[rev-vdW-DF2] bond scission step NiCl₂* → NiCl* + Cl* on the Al/Ni-terminated (110) facet of NiAl decorated with Al adatoms at 12.8 nm⁻², periodic surface cell of 0.94 square nanometres: r(Ni···Cl) of the scissile bond in the transition structure = 2.62 angstrom, TS imaginary mode frequency with a frozen slab (absolute value) = 82 cm^-1, ZPE difference between transition state and initial state = -0.02 eV